hybrid DFT (HSE06) predicts that Nb on Si's site in beta-Si3N4 (P63/m) (net spin 1 μB at charge -2 and 0 μB at charge -3) (remark: one charge is never the lowest (negative U); one vibration describes it poorly; such values missed their lab check) has a Huang Rhys factor (charge -2, from the geometry of charge -3) of 37, an effective phonon energy (charge -2, along the -2/-3 configuration coordinate) of 50 meV, a Huang Rhys factor (charge -3, from the geometry of charge -2) of 20, an effective phonon energy (charge -3, along the -2/-3 configuration coordinate) of 41 meV and an emission width at 0 K (hole capture at charge -3) of 0.45 eV.
rev-vdW-DF2 predicts that the band of the bend of OH bonded to Si (one mode per cell) at the reacting site after the step O-H* + SiPh(OMe)3 → O-SiPh(OMe)2* + MeOH on amorphous SiO2 slab bearing 4.1 OH per square nanometer of surface (1.5 nm² surface cell) (remark: such values missed their lab check in r2SCAN+rVV10; one small patch, and a learned potential made the glass; the product may have lower forms) has a harmonic wavenumber of 1066 cm-1.
B2GP-PLYP-D3(BJ)//ωB97X-D3(BJ) gives the gas-phase dissociative ionization e⁻ + ZnCl(OiPr) → Zn(OiPr) + Cl⁺ + 2 e⁻ (remark: not checked against measurements) a thermochemical threshold energy at 0 K of 17.30 eV.
DFT (r2SCAN) predicts that an O atom (bonded to 1 Ga and 3 Zn; 3.01 Å from the defect) at an O vacancy holding one H (charge +1; as H on metal; the missing O was bonded to 4 Zn; nearest metals Zn at 2.1 Å, Zn at 2.3 Å, Zn at 2.4 Å, Zn at 2.6 Å and Zn at 3.3 Å) in In-Ga-Zn oxide (amorphous, 1:1:4 metal atomic ratio) (remark: not checked against measurements; a learned potential made the glass; includes a lasting rearrangement of the glass; without the cell's charged background, about 0.2 eV higher per unit of positive charge; with the core hole its sign may differ) has an initial-state O 1s binding-energy shift (relative to its element's mean in the defect-free film) of 0.43 eV and an initial-state O 1s binding-energy shift (relative to the same atom without the defect) of 0.44 eV.
HSE06 on r2SCAN geometries gives a Ga atom (bonded to 5 O at 1.90 to 1.99 Å) in In-Ga-Zn oxide (amorphous, 1:4:1 metal atomic ratio) (defect-free quenched configuration #2) (remark: such values missed their lab check; a learned potential made the glass) a quadrupole coupling C_Q of ⁷¹Ga of 21.5 MHz.
B2GP-PLYP-D3(BJ)//ωB97X-D3(BJ) gives gaseous RhI3⁻ (quartet, anion of: rhodium triiodide) (remark: a ground state's spin is unsure) an electronic energy of the doublet relative to the quartet of -0.02 eV.
HSE06 on r2SCAN geometries gives an O atom (bonded to 3 In and 1 Zn; to 2 In and 1 Zn without the defect; 3.57 Å from the defect) at interstitial H (charge -1; as a hydroxyl; nearest metals In at 2.6 Å, Zn at 2.7 Å, In at 2.7 Å, In at 2.7 Å and Zn at 2.8 Å) in indium zinc oxide (amorphous, 2 In per 1 Zn) (remark: such values missed their lab check; a learned potential made the glass; it may ionize in a larger cell; metals trap two of the electrons, and in HSE06 such forms are almost never as stable as charge +1) a quadrupole coupling C_Q of ¹⁷O of -2.24 MHz.
RPBE//rev-vdW-DF2 predicts that the decomposition of the BN adsorbate to B and N adatoms on silicon-terminated CoSi2(111) (remark: not checked against measurements; the surface itself rearranges) has a reaction energy (each species adsorbed separately) of 1.50 eV.
transition-state theory on r2SCAN+rVV10 predicts that the reaction Mo(C6H6)2 → C12H11Mo* + H* (by C-H scission) at a full inhibitor layer of aniline (bound by aniline → C6H6N* + ½ H2; 2.0 per nm²) on bare W(110) (1.48 nm² cell, gas at 10 Pa) (remark: not checked against measurements; a spectator ligand has slipped on or left its metal; an unconfirmed saddle; other bonds change too; with estimated vibrations) has a Arrhenius activation energy of the reaction from the adsorbed state (250 °C) of 0.92 eV, a log10 of the prefactor of the reaction from the adsorbed state in s⁻¹ (250 °C) of 11.9, a log10 of the rate constant of the reaction from the adsorbed state in s⁻¹ (250 °C) of 3.1 and a log10 of the reverse rate constant in s⁻¹ (250 °C) of 9.4.
B2GP-PLYP-D3(BJ)//ωB97X-D3(BJ) gives the gas-phase EI fragmentation pathway C2H5Cl + e⁻ → [CH2Cl]⁺ + CH3 + 2e⁻ (parent molecule: chloroethane) (remark: this method's mean absolute error is over its lab check's limit) a thermochemical threshold energy at 0 K of 12.40 eV.
LC-ωPBE-D3(BJ)/SMD//B3LYP-D4 gives the aqueous oxidation of the Si-Si bond of Si(OH)-Si under the dimer of a nine-atom cage cut from Si(100) and capped with H (a cluster model of silicon) by peracetic acid (3 additional explicit water molecules, 1 M etchant, stepwise oxidation) (remark: this method missed its lab check) a Gibbs energy of the reactant complex relative to the separated reactants (25 °C) of 11.6 kJ/mol, a Gibbs energy of the first transition state relative to the separated reactants (Si-O forms and 2 H transfers, 25 °C) of 82.2 kJ/mol, a Gibbs energy of the intermediate relative to the separated reactants (adduct, 25 °C) of 84.2 kJ/mol, a Gibbs energy of the second transition state relative to the separated reactants (Si-O forms, Si-Si breaks and O-O breaks, 25 °C) of 94.9 kJ/mol and a Gibbs energy of the product complex relative to the separated reactants (25 °C) of -492.9 kJ/mol.
DFT (r2SCAN) gives an O atom (bonded to 1 In and 3 Zn; 2.93 Å from the defect) at an O vacancy holding two H (charge +2; as one H on metal and a hydroxyl; the missing O was bonded to 3 In and 1 Zn; nearest metals Zn at 2.1 Å, In at 2.1 Å, In at 2.2 Å, In at 2.7 Å and Zn at 2.8 Å) in indium zinc oxide (amorphous, 1 In per 3 Zn) (remark: not checked against measurements; a learned potential made the glass; without the cell's charged background, about 0.2 eV higher per unit of positive charge; with the core hole its sign may differ) an initial-state O 1s binding-energy shift (relative to its element's mean in the defect-free film) of -0.05 eV and an initial-state O 1s binding-energy shift (relative to the same atom without the defect) of 0.30 eV.
r2SCAN+rVV10 predicts that the reaction C (adatom) + Ge (top layer) → C (top layer) + Ge (adatom) (an adatom's exchange into the top layer) on clean Si(001)-2×1 whose outermost atomic layer is Ge (2.36 nm² supercell) (remark: not checked against measurements) has a reaction energy of -1.34 eV and a reaction energy (to the product, at the best site found) of -1.55 eV.
r2SCAN+rVV10 gives Mn-doped polar orthorhombic ZrO2 (Pca2₁) with Mn on 6.25% of cation sites and charge-compensating vacancies on 3.12% of O sites (relaxed lattice parameters and positions (zero stress), one Zr30Mn2O62 SQS, no configurational averaging) a volume per cation site of 33.95 Å³, a mean polar displacement of the anions from their fluorite sites of 0.265 Å and a net spin moment of the cell (from a start with parallel spins) of 10 μB.
RPBE//rev-vdW-DF2 gives the reaction cyclo[CH(O)CH2CHCHCHCH]* + O* → cyclo[CH(O)CHCHCHCHCH]* + OH* on Rh(111) (remark: not checked against measurements) a reaction energy (each species adsorbed separately) of -0.10 eV.
r2SCAN+rVV10 predicts that the etch step (*O)2(*SiH)SiH + H2O2(g) → (*O)2SiH(OH) + *SiH(OH) (H2O2 breaking the Si-Si dimer bond; O inserted in two of its back bonds) on Si(100)-(2×1) slab fully H-capped at the dimers, one H per dimer atom (1.18 nm² supercell) (remark: its electronic state is in doubt) has a zero-point correction to the activation barrier (from the adsorbed state) of -0.09 eV and a zero-point correction to the transition-state energy (relative to the separated reactants) of -0.03 eV.